First-principles data

formula  symmetry  functional  result
Th₃Hg₂C  #65  r²SCAN  volumetric mass density 12.17 g/cm3; energy above the convex hull of competing phases -11 meV/atom; cohesive energy of the solid 4.78 eV per atom; DOS(E_F) 0.58 per eV per atom
Sr2PtGa  R3m  r²SCAN  volumetric mass density 5.37 g/cm3; energy above the convex hull of competing phases 6 meV/atom; cohesive energy of the solid 3.77 eV per atom; DOS(E_F) 0.84 per eV per atom
LaGa₂Al₂  #139  r²SCAN  volumetric mass density 5.45 g/cm3; energy above the convex hull of competing phases -17 meV/atom; cohesive energy of the solid 3.91 eV per atom; DOS(E_F) 0.46 per eV per atom
Sc₅Sn₃  #193  r²SCAN  volumetric mass density 5.15 g/cm3; energy above the convex hull of competing phases -82 meV/atom; cohesive energy of the solid 4.49 eV per atom; DOS(E_F) 0.62 per eV per atom
Ca₃Pt₇Si₄  #12  r²SCAN  volumetric mass density 11.19 g/cm3; energy above the convex hull of competing phases 42 meV/atom; cohesive energy of the solid 5.61 eV per atom; DOS(E_F) 0.35 per eV per atom
CdInSbTe  #31  r2SCAN+rVV10  volumetric mass density 5.70 g/cm3; energy above the convex hull of competing phases 16 meV/atom; cohesive energy of the solid 2.65 eV per atom
Ag₂MgGeO₄  #82  r²SCAN  volumetric mass density 5.69 g/cm3; energy above the convex hull of competing phases 44 meV/atom; cohesive energy of the solid 4.30 eV per atom
BiTa₇O₁₉  #188  r2SCAN+rVV10  volumetric mass density 8.84 g/cm3; energy above the convex hull of competing phases -9 meV/atom; cohesive energy of the solid 7.26 eV per atom
Ca₂VO₃  #12  r2SCAN+U  volumetric mass density 4.03 g/cm3; energy above the convex hull of competing phases 35 meV/atom
Sc3InS6  I41/amd  r²SCAN  volumetric mass density 3.19 g/cm3; energy above the convex hull of competing phases 13 meV/atom; cohesive energy of the solid 5.03 eV per atom
SrNiAl₄  #63  r²SCAN  volumetric mass density 3.79 g/cm3; energy above the convex hull of competing phases 76 meV/atom; cohesive energy of the solid 3.83 eV per atom; DOS(E_F) 0.31 per eV per atom
LiCoAlF₆  #102  r2SCAN+U  volumetric mass density 3.71 g/cm3; energy above the convex hull of competing phases -2 meV/atom
Fe₅Ge₂B  #140  r²SCAN  volumetric mass density 7.96 g/cm3; energy above the convex hull of competing phases 115 meV/atom; cohesive energy of the solid 4.67 eV per atom; DOS(E_F) 0.65 per eV per atom
NbV₂O₇  #205  r²SCAN  volumetric mass density 3.05 g/cm3; energy above the convex hull of competing phases 34 meV/atom; cohesive energy of the solid 6.23 eV per atom
rock-salt ScBi  Fm-3m  r²SCAN  volumetric mass density 7.77 g/cm3; energy above the convex hull of competing phases 10 meV/atom; cohesive energy of the solid 4.00 eV per atom; DOS(E_F) 0.15 per eV per atom
B2 ScZn  -  r²SCAN  volumetric mass density 4.96 g/cm3; cohesive energy of the solid 3.16 eV per atom; DOS(E_F) 0.747 per eV per atom